Computed values

Q: What does PET-OMat-S (machine-learned potential) give for CdHgSeTe$_3$Zn$_2$ (Cm, no. 8)?
A: The S-wave velocity of the polycrystalline material is 1.687 km s⁻¹ and the Debye temperature from elastic constants is 178.0 K.

Task: estimate the PBEsol+D3(BJ) result for SrLaAgSSe2 (Cmcm) (remark: doubtful: it includes the strain energy of another functional's geometry).
Answer: formation energy from the elements -1.62 eV/atom